rVV10 predicts that Ti5S2Se6Te2 in P3m1 (+2% biaxial strain in the (0001) plane) has an average DOS within approximately ±0.4 eV of the Fermi level of 0.520 states/eV per atom, an elastic strain energy of 6.728 meV/atom and an average in-plane stress (tensile positive) of 2.175 GPa.
r²SCAN predicts that SrPb2SnO in P4/mmm has an average DOS within approximately ±0.4 eV of the Fermi level of 0.237 states/eV per atom and a Γ-point frequency of the computational cell's topmost phonon branch of 330.9 1/cm.
HSE12s gives Ga₅InBa₄Si₂ in No. 44 an average DOS within approximately ±0.4 eV of the Fermi level of 0.435 states/eV per atom.
HSE predicts that InNiRhSc in No. 44 has an average DOS within approximately ±0.4 eV of the Fermi level of 0.423 states/eV per atom.
OFR2 predicts that FeB-type HfSi in Pnma has an average DOS within approximately ±0.4 eV of the Fermi level of 0.271 states/eV per atom.
GGA-PBEsol gives AlNbTi₂C₂ in No. 156 an average DOS within approximately ±0.4 eV of the Fermi level of 0.328 states/eV per atom, an isotropic shear modulus μ (Hill approximation) of 133.0 GPa, an aggregate Young's modulus Y (VRH) of 319.6 GPa, a single-crystal elastic constant C11 of 363.1 GPa, a single-crystal elastic constant C12 of 91.14 GPa and a single-crystal elastic constant C13 of 98.88 GPa.
r2SCAN+D3(BJ) gives ZnCuTi₄ in No. 123 an average DOS within approximately ±0.4 eV of the Fermi level of 0.782 states/eV per atom.
GGA-PBEsol gives Ti₂Ba₃S₆ in No. 139 ((001) in-plane biaxial strain of +1%) an average DOS within approximately ±0.4 eV of the Fermi level of 0.631 states/eV per atom, a spin polarization near EF of 12.56 %, a max. atomic spin moment ms of 0.143 Bohr magnetons, an elastic strain energy of 2.153 meV/atom and an average in-plane stress (tensile positive) of 1.431 GPa.